Calculated properties

With r²SCAN+rVV10, we obtain for Mg$_{3}$NCl$_{2}$I (Pm) a CBM effective mass of 0.32 m_e. With MS-PBEl, we obtain for Hf2PdTe3Se3 (R3) (remark: doubtful: the gap is so narrow that the bands may be inverted) a CBM effective mass of 0.51 m_e. Calculations on B5PAs3Sb (R3m) with r²SCAN+D3(BJ)-ATM yield a CBM effective mass of 0.31 m_e. Calculations on TiZr$_{2}$S$_{3}$Se$_{3}$ (R3) with MS-B86bl yield a CBM effective mass of 0.64 m_e. With PBEsol+SOC, we obtain for ZrNiCu$_{2}$O$_{4}$ (P2/m) (remark: doubtful) a CBM effective mass of 1.54 m_e. Calculations on SnCdGeO$_{4}$ (Pmc2$_{1}$) with hybrid DFT (HSE06) yield a CBM effective mass of 0.82 m_e. Calculations on KRbLaYTe4 (P2/m) with DFT-PBEsol (remark: doubtful) yield a CBM effective mass of 0.49 m_e. With DFT (r2SCAN), we obtain for ordered Ga$_{0.25}$Sc$_{0.25}$Al$_{0.5}$N (Cm) a CBM effective mass of 0.56 m_e.